Computed values

| compound | space group | case | theory | result |
|---|---|---|---|---|
| Y2ZnIn | Fm-3m | +0.5% biaxial strain in the (110) plane | DFT-PBEsol | density of states within about 0.2 eV of the Fermi level 0.737 states/eV per atom; mean Fermi velocity 3.122 10⁵ m/s; energy relative to the unstrained cell 0.509 meV/atom; mean in-plane stress, positive in tension 0.685 GPa |
| TiVSi | P4/nmm, no. 129 | -2% uniaxial strain along [100] | WC | density of states within about 0.2 eV of the Fermi level 0.539 states/eV per atom |
| Ti<sub>2</sub>V<sub>2</sub>CN<sub>3</sub> | Cmmm, no. 65 | - | HISS | density of states within about 0.2 eV of the Fermi level 0.250 states/eV per atom |
| Y<sub>3</sub>GaO | Pm-3m, no. 221 | - | optB86b-vdW | density of states within about 0.2 eV of the Fermi level 0.543 states/eV per atom |
| TiPtS<sub>2</sub>Se<sub>2</sub> | P3m1, no. 156 | -3% uniaxial strain along [1-100], other dimensions held | r²SCAN+D3(BJ) | density of states within about 0.2 eV of the Fermi level 0.115 states/eV per atom; energy relative to the unstrained cell 8.961 meV/atom; uniaxial stress, positive in tension -4.657 GPa |
| NbCo<sub>2</sub>Cu | Fm-3m, no. 225 | -0.75% biaxial strain in the (001) plane | DFT-PBEsol | density of states within about 0.2 eV of the Fermi level 0.374 states/eV per atom; mean Fermi velocity 3.516 10⁵ m/s; energy relative to the unstrained cell 0.127 meV/atom; mean in-plane stress, positive in tension -0.167 GPa |
| VSi<sub>2</sub> | Cmcm, no. 63 | on the lattice of TiSi2 | HSEsol | density of states within about 0.2 eV of the Fermi level 0.307 states/eV per atom |
| In<sub>2</sub>BNAs<sub>2</sub> | P3m1, no. 156 | - | N12 | density of states within about 0.2 eV of the Fermi level 0.124 states/eV per atom |